Calculations on the (100) surface of ScNbSi2 [Pmn21] (3.7 Å film) with DFT (PBEsol) (remark: doubtful: the gap is so narrow that the bands may be crossed or inverted) yield a calculated smallest direct gap of 0.060 eV.
With PBEsol+U+D3, we obtain for a (1 0 0)-oriented surface of LaCuOS [P4/nmm] (4.0 Å slab) a calculated band gap of 1.85 eV. As measured, bulk LaCuOS (ZrCuSiAs type, P4/nmm) has a band gap of 3.1 eV.
Calculations on HgZnSnSeS3 [P1] with HSE06 hybrid DFT yield a calculated band gap of 2.07 eV.
Calculations on the point defect Mg_Cd in Li2CdPb [Fm-3m] (1 in every 8 substituted) with PBE+D3(BJ) (remark: doubtful) yield a density of states within about 0.4 eV of the Fermi level of 0.260 states/eV per atom.
Calculations on a two-dimensional crystal of 2H-WS2 (layer count 1) with DFT-LDA yield a formation energy of -1.01 eV/atom.
With PBE+D3(BJ), we obtain for a sheet of Pb2Sn2S3Se3 [C2/m] (2 layers) a mean distance to the nearest neighbour of 2.667 Å, a height between the outermost atoms of 15.66 Å and a mean spacing of the layers of 9.023 Å.
Calculations on a sheet of InS [P63/mmc] (2 layers) with r2SCAN+D3(BJ) yield an ionization potential of 6.36 eV.
With DFT (PBE), we obtain for ordered Si0.625Ge0.375 [P-43m] a transverse speed of sound in a polycrystal of 4.144 km/s and an elastic Debye temperature of 488.8 K.
Calculations on the neutral point defect V_Co in CoNiCu [I4mm] (27-atom cell, chemical potentials of the pure elements) with DFT (PBEsol) yield a formation energy of 1.47 eV.
Calculations on ordered Na5InSe1.5S2.5 [P1] with MACE-MPA-0 (machine-learned potential) yield a volume of 25.4 Å³/atom.
With DFT (PBEsol), we obtain for the (111) surface of Mg3P2 [Pn-3m] (6.9 Å film) a calculated band gap of 1.36 eV. Experimentally, bulk Mg3P2 (Ia-3) has a band gap of 1.6 eV (approximate value).
With DFT (PBE), we obtain for a (1 0 0)-oriented surface of GaBi [P4/nmm] (4.7 Å slab) a density of states within about 0.2 eV of the Fermi level of 0.287 states/eV per atom.
Calculations on ScTaRuFe [P4mm] with SevenNet-l3i5 (machine-learned potential) yield a formation energy of -0.39 eV/atom.
With DFT (PBEsol), we obtain for a (1 0 0)-oriented surface of PtNiAl2 [I4/mmm] (10.4 Å slab) a surface energy of 1.52 J/m2.
Calculations on the neutral point defect V_Sb in CuAu-ordered GaSb0.5As0.5 [P-4m2] (32-atom cell, chemical potentials of the pure elements) with PET-OMat-S (machine-learned potential) yield a formation energy of 2.23 eV.
Calculations on the neutral point defect V_N in GaAlNAs [R3m] (supercell of 28 atoms) with DFT (PBEsol) yield a mean outward shift of the defect site's first shell of neighbours of -0.159 Å and a largest shift of a host atom of 1.600 Å.
Calculations on a (0 0 1)-oriented surface of Hf2TiC3 [Immm] (9.6 Å slab) with DFT (PBE) yield a density of states within about 0.2 eV of the Fermi level of 0.250 states/eV per atom.
With optB88-vdW, we obtain for Ni3P2Cl2 [C2/m] (remark: doubtful: it includes the strain energy of another functional's geometry) a formation energy of -0.48 eV/atom.
With r2SCAN+D3(BJ), we obtain for ordered Hf0.6Zr0.4S2 [C2/m] a lattice constant a of 22.25 Å, a lattice constant b of 3.640 Å, a lattice constant c of 8.601 Å, a density of 5.135 g/cm³, a mean distance to the nearest neighbour of 2.540 Å and a β of the conventional cell of 105.4 °.
Calculations on Ti substituting for Sc in ScRh3B [Pm-3m] (25% Ti) with DFT (PBE) yield a lattice constant a of 4.106 Å, a mean distance from the doped site to its 12 nearest neighbours of 2.855 Å and a change in volume per atom of -0.924 %.
Calculations on a (1 1 0)-oriented surface of ordered W0.4Mo0.6 [C2/m] (12.6 Å slab) with DFT (PBE) yield a calculated band gap of 0.00 eV.
Calculations on ordered Mg0.25Cd0.25Zn0.5O [R3m] ((0001) biaxial strain ε∥ = +0.75%, ordered-cell indexing) with DFT (PBE) yield a lattice constant a of 3.364 Å and a lattice constant c of 33.06 Å.
With DFT (PBEsol), we obtain for a (1 1 0)-oriented surface of TiTaO4 [I4_1md] (7.1 Å slab) a calculated band gap of 0.00 eV.
With PBE+D3(BJ), we obtain for ordered MoSe1.4Te0.6 [Cm] a formation energy of -0.55 eV/atom.